amorphous InGaZnO4 (a-InGaZnO4), O atom (neighbours Ga at 1.89 Å (which has 4 O), In at 2.05 Å (5 O), In at 2.22 Å (5 O); 1.94 Å from the defect) at an O vacancy holding one H (charge -1; as H on metal; the missing O was bonded to 2 In and 1 Ga; nearest metals Ga at 2.1 Å, Ga at 2.3 Å, In at 2.6 Å, In at 2.8 Å and In at 3.5 Å); LAK ΔSCF on r2SCAN geometries (remark: not checked against measurements; a learned potential made the glass; it may ionize in a larger cell; metals trap two of the electrons, and in HSE06 such forms are almost never as stable as charge +1; without the cell's charged background, about 0.2 eV higher per unit of positive charge); E_B(O 1s) − ⟨E_B(O 1s, defect-free film)⟩ -0.06 eV
HexSH adsorbed on Ru(0001), with a full layer of H in fcc hollows, molecular adsorption, coverage 0.99 nm⁻²; r2SCAN+rVV10 (remark: not checked against measurements); binding energy to the surface (negative if bound) -0.80 eV
orthorhombic YIrSi in Pnma, no. 62, at the r2SCAN equilibrium geometry, lattice constants ordered b < a < c; HSE06; Fermi velocity averaged over the Fermi surface 3.85 ×10⁵ m/s
Al2O3 on (0001) Al0.25Ga0.75N, Al atom (bonded to 3 N at 1.81 to 1.82 Å; 2.4 Å from the defect's centre; 5.9 Å into the Al0.25Ga0.75N from the interface at the Ga face (0001) of Al0.25Ga0.75N) at an N vacancy (charge +3; 6.1 Å into the Al0.25Ga0.75N from the interface at the N face (000-1) of Al0.25Ga0.75N) in a stack; HSE06 (remark: one small model of the interface; the glass has partly ordered); IAO partial charge on Al in the ground state 1.11 e
beta-silicon nitride, vacancy–P defect pair (VN–PN), minimum-energy geometry along the jump path; r²SCAN (remark: a rival form or path lies close; not checked against measurements); lowest eigenvalue of the elastic dipole tensor in charge state +1, with the Fermi level at the VBM (positive for lattice expansion) -3.1 eV; middle eigenvalue of the elastic dipole tensor, charge state +1, E_F at the valence band maximum (positive for lattice expansion) 16.3 eV; maximum principal elastic dipole, charge +1, E_F − E_VBM = 0 (positive for expansion) 27.9 eV
aqueous [NbOCl2(OH)2(H2O)]⁻ ion, distorted octahedron, spin multiplicity 1; B3LYP-D4/C-PCM with no outer waters; Nb-Cl distance 2.490 Å; Nb–O_oxo distance 1.734 Å; Nb–O distance to the hydroxido ligand 1.962 Å; length of the Nb–O(aqua) bond 2.519 Å
gas-phase dissociative electron attachment e⁻ + BMe2(OCH2CF3) → BMe2 + OCH2CF3⁻; ωB97M-V//ωB97X-D3(BJ) (remark: not checked against measurements); 0 K thermochemical limit for the reaction 3.49 eV
gas-phase dissociative ionization e⁻ + B(OMe)3 → B(OMe)2⁺ + OCH3 + 2 e⁻; ωB97M-V//ωB97X-D3(BJ) (remark: not checked against measurements); 0 K thermochemical limit for the reaction 11.66 eV
anatase TiO2 in I41/amd, interstitial Ar; HSE06 (remark: the carriers may be the host's own; a lower state may be missing; the guest may have taken a host atom's site; the host's gap is unsure; this method missed its lab check); charge-state transition level (+2/0) referenced to the VBM 2.22 eV; charge-state transition level (+2/0) under the CBM 1.46 eV
low quartz (silica), Ag on the Si site (AgSi), charge 0, spin 1/2, about C2 symmetry, nucleus: Si with 4 O at 1.61 to 1.62 Å, 4.13 Å from the atom with the most spin, mean of 2 alike; HSE06 (remark: HSE06, which gave the structure, may spread the hole too far); net unpaired spin inside the atomic Voronoi polyhedron 0.001 electrons; N_p↑ − N_p↓ in the atom's PAW sphere 0.001 electrons
amorphous indium-zinc oxide (1:5 In:Zn), Zn atom (bonded to 4 O; 2.53 Å from the defect) at interstitial H (charge +1; as a hydroxyl; nearest metals Zn at 2.4 Å, Zn at 2.5 Å, Zn at 2.5 Å, Zn at 2.6 Å and Zn at 2.7 Å); r²SCAN (remark: such values missed their lab check; a learned potential made the glass; includes a lasting rearrangement of the glass); ⁶⁷Zn NQCC (C_Q) -19.9 MHz; EFG asymmetry parameter η 0.48
bare Rh(111), surface Rh atom (bonded to 9 Rh, and to F of the adsorbate; level with the adsorbate-free surface's top heavy atom; one of 3 alike) beside adsorbed atomic F, coverage 1.01 per nm²; RPBE ΔSCF on r2SCAN+rVV10 geometries (remark: its lab check passed, but had no case like this); Rh 3d5/2 core-level binding energy relative to E_F (calibrated against one experimental peak) 306.83 eV; XPS chemical shift of Rh 3d5/2 from the substrate component -0.39 eV
B-Nb2O5 in C2/c, Gd on Nb's site; DD-RSH-CAM; ZPL energy for electron capture by the -1 charge state 2.98 eV; relaxation energy for electron capture in charge state -1 1.79 eV; mean phonon energy ħω for electron capture at q = -1 54 meV; lower-bound Huang-Rhys factor for capture of an electron by the defect with charge -1 33.3; classical activation energy for non-radiative electron capture by a centre of charge -1 0.20 eV; PL peak position for radiative electron capture by the -1 charge state 1.19 eV
amorphous phase of In-Ga-Zn-O with 1:3:2 cation stoichiometry, O atom (bonded to 1 In and 3 Zn; 3.34 Å from the defect) at an O vacancy holding two H (charge +2; as one H on metal and a hydroxyl; the missing O was bonded to 2 In, 1 Ga and 1 Zn; nearest metals Ga at 1.7 Å, In at 2.2 Å, Zn at 2.6 Å, In at 2.7 Å and Ga at 3.7 Å); LAK on r2SCAN geometries (remark: such values missed their lab check; a learned potential made the glass); ¹⁷O quadrupolar coupling constant C_Q -2.64 MHz
isolated slab with 6 metal-atom layers built from bulk P21/c Hf0.5Zr0.5O2 in the (-111) orientation, Hf and Zr in alternate planes, bare, doped with 1 Ti for Hf per 44 Å² cell, dopants in the second cation layer; PBEsol on r2SCAN+rVV10 geometries (remark: not checked against measurements); dopant solution energy (rutile TiO2 consumed, monoclinic HfO2 formed) 0.323 eV per Ti; ΔE_vac(doped) − ΔE_vac(undoped) with ΔE_vac taken as dopant-side face minus far face 0.06 eV
H-terminated Si(100)-(2×1) (one H per dimer atom), band of the symmetric C-H stretch of CH2 bonded to two C (mixed with the symmetric C-H stretch of CH2 bonded to C and Si; one mode per cell) at the reacting site after the step Si-H* + Si(nPr)(OMe)3 → Si-Si(nPr)(OMe)2* + MeOH, cell area 1.2 nm²; r2SCAN+rVV10 (remark: the product may have lower forms); mean length of the bonds involved in the stretch 1.098 Å; Cartesian interatomic force constant along the bond 28.0 eV/Å²; contribution of the assigned motion to the band 68 %
one Cr atom on free-standing monolayer 1H-TaS2 with one S vacancy in the upper face, at the transition state for passing through; rev-vdW-DF2; out-of-plane position relative to the sheet centre plane -0.57 Å; Cr Bader charge 0.71 e; Hirshfeld moment on Cr 1.01 Bohr magnetons; total magnetic moment 1.02 Bohr magnetons; nearest-neighbor Cr–S distance 2.19 Å; nearest-neighbor Cr–Ta distance 2.50 Å
amorphous Al2O3 with a surface fluorine density of 7.2 nm⁻², surface Al atom (bonded to 4 O and 2 F; 2.7 Å below the surface's top heavy atom); r2SCAN on r2SCAN+rVV10 geometries (remark: one small patch, and a learned potential made the glass; the surface is metastable, as it has a lower form); Al Bader charge (ground state) 2.53 e; Bader charge of Al with the core hole (hole charge included) 3.02 e
clean (111) surface of copper, reaction Hf(NEtMe)4 → Hf(NEtMe)3* + NEtMe* (Hf(NEtMe)4 = tetrakis(ethylmethylamido)hafnium) at a full inhibitor layer of butanethiol (bound by BuSH → C4H9S* + ½ H2; 6.1 per nm²), less one molecule per cell,, surface cell area 1.48 nm², p = 10 Pa; transition-state theory on optB88-vdW//r2SCAN+rVV10 (remark: not checked against measurements; a surface atom is drawn up, over an unknown barrier; from a constrained structure, not a true saddle; the final products' energy is unknown; with estimated vibrations); log10 of net reaction events per site per second at 150 °C, disregarding competing reactions -35.7; log10 of net reaction events per site per second at 250 °C, disregarding competing reactions -30.0; log10 of net reaction events per site per second at 350 °C, disregarding competing reactions -26.1
SiCl3N(C(CH3)(NCH(CH3)2))(CH(CH3)2) surface species on (110)-oriented, Co/Si-terminated CoSi2; RPBE//rev-vdW-DF2 (remark: the same calculation in rev-vdW-DF2 missed its lab check; a lower, chelated state may have been missed); ΔE_ads (negative for stable adsorption) 1.10 eV; formation energy with respect to gaseous CH4, NH3, SiH4, HCl and H2 7.23 eV
clean ruthenium (0001) versus OH-terminated amorphous SiO2 (4.1 OH/nm²), initial uptake of tetrakis(dimethylamido)zirconium with no inhibitor, p_precursor = 10 Pa; transition-state theory on r2SCAN+rVV10 (no better than guessing on published processes) (remark: this method missed its lab check on sticking probabilities; first steps on ideal surfaces, not a film's selectivity; one patch of a glass that a learned potential made; the slab has a lower form; this approach missed its lab check on selectivity; uptake on Ru(0001) may be too high; uptake on SiO2 may be too high); decadic logarithm of the uptake rate ratio r(Ru(0001))/r(SiO2) at 150 °C 0.0; decadic logarithm of the uptake rate ratio r(Ru(0001))/r(SiO2) at 250 °C 0.0; decadic logarithm of the uptake rate ratio r(Ru(0001))/r(SiO2) at 350 °C 0.0
monoclinic hafnium oxide, Cr on the Hf site (CrHf), charge -2, spin 2, about C1 symmetry, nucleus: O with 3 Hf at 2.05 to 2.13 Å, 3.31 Å from the atom with the most spin; HSE06 (remark: the sign means little, as η is near 1); C_Q(¹⁷O) -0.75 MHz; EFG asymmetry parameter η 0.99
4H-silicon carbide, vacancy–N defect pair (VSi–NC), 4H polytype, charge -1, spin 1, on the hexagonal site of C and the quasi-cubic site of Si, about Cs symmetry, nucleus: Si with 4 C at 1.82 to 1.90 Å, 1.82 Å from the atom with the most spin, mean of 2 alike, the higher in isotropic coupling's size of 2 such; r2SCAN on HSE06 geometries; net unpaired spin inside the atomic Voronoi polyhedron 0.003 electrons
clean (110) surface of molybdenum, reaction Ru(tmm)(CO)3 → Ru(tmm)(CO)2* + CO* (Ru(tmm)(CO)3 = tricarbonyl(trimethylenemethane)ruthenium) at a full inhibitor layer of butylphosphonic acid (bound by BuPO3H2 → PC4H10O3* + ½ H2; 5.9 per nm²), less one molecule per cell,, surface cell area 1.54 nm², p = 10 Pa; transition-state theory on r2SCAN+rVV10 (remark: not checked against measurements; a structure isn't fully relaxed; from a constrained structure, not a true saddle; the final products' energy is unknown; the inhibitors move aside, over an unknown barrier; the reference layer relaxed to a lower form; with estimated vibrations); log10 of net reaction events per site per second at 150 °C, disregarding competing reactions -79.5; log10 of net reaction events per site per second at 250 °C, disregarding competing reactions -64.9; log10 of net reaction events per site per second at 350 °C, disregarding competing reactions -54.9